When ZnGaON in P3m1 is calculated with DFT-r2SCAN, the V/N is 11.6 Å^3/atom.

We ran DFT-r2SCAN on Na2PdSe2 in Cmc21 and found that its formation energy is -0.95 eV per atom.

When Mg₄ScPS₄ in Pm is calculated with DFT-r2SCAN, the m*e along the lightest axis is 0.15 m0, the m*_DOS,e is 0.70 m0, the interband spacing to the next-higher band at the electron band edge is 1.38 eV, the closest approach in energy of the next band to the lowest conduction band in the vicinity of the CBM is 1.21 eV, the splitting between the spin-up and spin-down conduction band minima is 0.00 eV and the effective hole mass mh* along the direction of smallest mass is 0.24 m0.

When Na3(SeO3)F in R3m is calculated with DFT-HSE06, the calculated energy gap is 5.55 eV.

We ran DFT-r2SCAN on sodium lutetium fluoride (NaLuF₄) in P2₁/c and found that its magnetic moment is 0.00 μB per atom.

When hexagonal ZrRuAs is calculated with DFT-r2SCAN, the intrinsic resistivity at 300 K is 232.9 μΩ cm.

When Be₂Al₇C in P3̄m1 is calculated with DFT-r2SCAN, the hyperbolic bandwidth is 0.00 eV, the C* (CIE L*C*h) is 4, the L* colour parameter is 91, the a* (+ red, − green) is -2, the b* color value (+ yellow, − blue) is -3 and the smallest principal plasma frequency ħω_p is 8.94 eV.

We ran a calculation of effective masses (r2SCAN on HSE06+D3's structure, without spin-orbit coupling) on TlSbI₄ in P2₁ and found that its absolute VBM offset between spin channels is 0.00 eV.

When MgSbS₂Br in C2/m is calculated with DFT-r2SCAN, the electron effective mass m* is 0.49 m0.

When Li2Ti3S6 in R-3 is calculated with r2SCAN+rVV10, the mass density is 3.12 g/cm^3, the cohesive energy of the solid is 4.95 eV per atom and the DOS at EF is 0.457 per eV per atom.

When GdRh₃B₂ in P6/mmm is calculated with a learned potential, quasi-harmonic to first order, on a structure that the potential relaxed and DFT didn't, the average linear thermal expansion coefficient at room temperature (machine-learning potential) is 9.2 ppm/°C, the Grüneisen parameter γ at room temperature (MLIP) is 2.20, the (∂P/∂T)_V at room temperature from a machine-learned interatomic potential is 6.04 MPa/K, the a-axis CTE at room temperature (MLIP) is 1.4 ppm/°C, the MLIP-predicted axial thermal expansion coefficient αb at room temperature is 1.4 ppm/°C and the thermal expansion coefficient along the c axis at room temperature from a machine-learned potential is 24.8 ppm/°C.

We ran DFT-r2SCAN on LuY2Tc in Pnma and found that its formation energy is -0.07 eV per atom.